Simulation summary

Experiment gives Si (Fd-3m) a vacancy formation energy of 3.6 eV (error 0.2 eV). At the GGA-PBE level, a neutral Si vacancy in diamond cubic Si (Fd-3m) (32-atom cell, from the pure elements) shows a ΔEf of 3.75 eV.